Compound & Space group & Case & Functional & Result \\
\hline
Cd3LaSe5Tl & P3m1, #156 & - & r²SCAN+rVV10 & density-of-states mass of the electrons 0.25 mₑ; electron mass in the lightest direction 0.17 mₑ; electron mass in the heaviest direction 2.26 mₑ; electrons' distance to the next band at their edge 0.57 eV; density-of-states mass of the holes 2.26 mₑ; hole mass in the lightest direction 1.19 mₑ \\
Sn7S8 & Fm-3m & - & r²SCAN+rVV10 & net magnetic moment 0.00 μB/atom \\
B2Gd2N4Sr & Immm, #71 & - & r2SCAN & formation energy -1.42 eV/atom \\
P2RaZn2 & P-3m1, #164 & - & r2SCAN & formation energy -0.71 eV/atom \\
Ag7Br3CuI5 & R3m, #160 & - & r²SCAN+rVV10 & density 5.55 g/cm³; energy above competing phases 44 meV/atom; cohesive energy 2.65 eV/atom \\
AlB4Sc & Immm, #71 & - & r2SCAN & volume 9.3 Å³/atom \\
Al3MgRh4 & P4/mmm, #123 & - & r2SCAN & net magnetic moment 0.00 μB/atom \\
Zr2Te4O11Cl2 & P-1 & - & r2SCAN & electronic permittivity 4.39 \\
Se2SnTa & P-6m2, #187 & - & r2SCAN & volume 23.6 Å³/atom \\
HgPPd5 & P4/mmm, #123 & - & r2SCAN & volume 15.7 Å³/atom \\
Al3B6Mn8 & Cmmm, #65 & no spin & r2SCAN & shear modulus 143 GPa; Young's modulus 361 GPa \\
BaNb2Si3O12 & P213 & - & r2SCAN & density 3.78 g/cm³; energy above competing phases 45 meV/atom; cohesive energy 6.54 eV/atom \\